Calculated properties

HZO (space group P2₁/m), biaxial ε_∥ = -1%, (010) plane / DFT (PBE) (remark: doubtful: the differences between the cells may be largely numerical noise or rounding) / conduction-band effective mass 0.86 m₀